DFT results

Crystal & Symmetry & System & Theory & V/N [Å³ per atom] \\
\hline
Al₄N₂AsSb & P3m1, no. 156 & 15 GPa & PBEsol & 14.0 \\